At the PET-OMat-S (machine-learned potential) level, Li2Mn3SbO8 [C2/m, monoclinic] shows a V/N of 11.4 Å³/atom.

According to DFT (LDA), Pb2ZrTiO6 [P4mm, tetragonal] has a cell length a of 3.967 Å, a cell parameter along the c axis of 8.290 Å, a density of 8.268 g/cm3 and a mean NN distance of 2.057 Å.

According to HSE06@PBE, galena (PbS) [Fm-3m, cubic] has a calculated lowest direct bandgap of 0.625 eV. As measured, it has a smallest direct gap of 0.41 eV (rocksalt, 300 K, direct).

According to PET-MAD-S 1.6 (machine-learned potential), Ag2CaNI [P4/mmm, tetragonal] has a bulk elastic modulus of 62 GPa.

At the DFT-PBE level, NiAs-type MoN (-2.4% uniaxial strain along [0001]) shows a density of states within about 0.2 eV of the Fermi energy of 0.460 states/eV per atom, an average Fermi velocity of 6.808 10⁵ m/s, a strain energy of 12.12 meV atom⁻¹ and a σ (uniaxial, tension positive) of -16.23 GPa.

According to DFT-PBEsol, Ta2VMoC2 [P3m1, trigonal] has a density of states within about 0.2 eV of the Fermi energy of 0.422 states/eV per atom.

According to DFT-PBE, Be3ZnS2Se2 [I4/mmm, tetragonal] (remark: doubtful) has a density of states within about 0.2 eV of the Fermi energy of 0.065 states/eV per atom.

According to revPBE, a 2D sheet of Sb2Se2Te has a calculated band gap Eg of 0.76 eV.

At the mBJ level, HgZn3S4 [P3m1, trigonal] (+1.5% biaxial strain in the (0001) plane, other dimensions held) shows a directionally averaged hole effective mass (harmonic mean) of 0.728 m₀.

According to DFT-PBE, GaAlAs2 [F-43m] has a V/N of 23.8 Å³/atom.

At the PBE0 level, W2S3Se [Cm] (+2% biaxial strain in the (100) plane, other dimensions held) shows a calculated lowest direct bandgap of 2.748 eV.

At the DFT-r2SCAN level, ZrNb2MoN4 [Cm, monoclinic] shows a min. Zr–1NN distance of 2.260 Å and a distance from Zr to its farthest first-shell neighbor of 2.316 Å.